Calculated properties

| crystal | symmetry | measured | theory | remark | total magnetic moment per atom [μB per atom] |
|---|---|---|---|---|---|
| Ba2ZnAs2 | Ibam, No. 72 | - | r²SCAN | - | 0.00 |
| manganese(II) chromite | Fd-3m, No. 227 | saturation moment per atom 0.171 μB (spinel, net moment below Curie temperature, conical spiral structure) | r2SCAN+U | - | 0.14 |
| La2MgNiO6 | C2/m, No. 12 | - | r2SCAN+U | - | 0.00 |
| RbThF5 | C2/c, No. 15 | - | r²SCAN | - | 0.00 |
| AgZn(SeO4)2 | C2/m, No. 12 | - | r²SCAN | - | 0.00 |
| Zn2SnGeN4 | Pmn21 | - | HSE06 | - | 0.00 |
| Y2NiZn | P21/m, No. 11 | - | r2SCAN+rVV10 | - | 0.00 |
| Ag4SnSe4 | Cmcm, No. 63 | - | r2SCAN+rVV10 | - | 0.00 |
| Ca4Al2Si2O11 | R-3c | - | r2SCAN+rVV10 | - | 0.00 |
| Lu3InS6 | Cmc21, No. 36 | - | r2SCAN+rVV10 | - | 0.00 |
| Pd2ZrIn | Fm-3m | - | r²SCAN | - | 0.00 |
| PbSnO4 | I-4, No. 82 | - | r²SCAN | - | 0.00 |
| Er5Ni3Al3Ge4 | Pmmn | - | r²SCAN | 4f moments left out | 0.00 |
| Ca3Ag2Zn2P4 | P-3m1, No. 164 | - | HSE06 | - | 0.00 |
| ordered Mg0.75Cd0.25O | Cm, No. 8 | - | HSE06 | - | 0.00 |
| Ge2AsS2 | C2/m, No. 12 | - | vdW-DF-cx | - | 0.00 |
| CdZn2S3 | Cc, No. 9 | - | r²SCAN | - | 0.00 |
| YIr3P | I4mm, No. 107 | - | r²SCAN | - | 0.00 |
| BaMg2V2O8 | I41/acd | - | r2SCAN+U | - | 0.00 |
| patronite vanadium tetrasulphide | - | - | r2SCAN+rVV10 | - | 0.00 |
| beta-hafnium oxyphosphate | - | - | r²SCAN | - | 0.00 |
| CaNdYBeO5 | Pna21, No. 33 | - | r²SCAN | 4f moments left out | 0.00 |
| Tb5Ni2Sb | I4/mcm | - | r2SCAN+rVV10 | 4f moments left out | 0.00 |
| In2S5 | C2/m, No. 12 | - | r2SCAN+rVV10 | - | 0.00 |